{"compound": "Fe2MnSi", "space_group": "#216", "method": "DFT (r2SCAN)", "theoretical Eg [eV]": 0.00}
{"compound": "ThPtAl", "space_group": "#189", "method": "DFT (r2SCAN)", "formation enthalpy [eV per atom]": -1.16}